DFT results

adsorbed RuO4 on Ru(0001) with preadsorbed Si at 11.8 atoms/nm², 1.02 nm² cell by rev-vdW-DF2 (remark: it may split as it lands; the layer has a lower arrangement that the search missed) => minimum adsorbate–surface Ru–Si distance 2.44 angstrom, shortest adsorbate-surface Ru-Ru bond length 3.01 angstrom, minimum adsorbate–surface O–Si distance 1.60 angstrom, longest Ru-O bond length in the adsorbate 2.15 angstrom